crystal & space group & theory & harmonic heat capacity per volume at 298 K by r2SCAN [MJ/(m³·K)] \\
\hline
VO & P63/mmc & derived from harmonic phonons (r²SCAN, with PBE+U's Born charges) & 3.32 \\
Li$_4$ZnPF$_3$ & Cmcm, #63 & r2SCAN & 3.18 \\
MgBe$_2$N$_2$ & P$\bar{3}$m1, #164 & r2SCAN & 3.09 \\